Formula  System  Functional  Remark  A$_{iso}$(⁶⁹Ga) [MHz]  Axial hyperfine coupling constant b of ⁶⁹Ga (with A∥ = a + 2b) [MHz]
hexagonal GaN  $\mathrm{Mo_{i}}$ center, charge +2, spin 1, about Cs symmetry, nucleus: Ga with 4 N at 1.94 to 1.96 Å, 3.68 Å from the atom with the most spin, mean of 2 alike  HSE06  the isotropic part lacks core polarization  28.9  1.73